Compound & Symmetry & Functional & Remark & Mixing energy relative to Li$_{2}$O and Li$_{2}$Se in the Fm$\bar{3}$m structure [meV atom⁻¹] \\
\hline
Li$_{8}$Se$_{3}$O & Pm$\bar{3}$m & PBE+D3(BJ) & doubtful: it includes the strain energy of another functional's geometry & 121.1 \\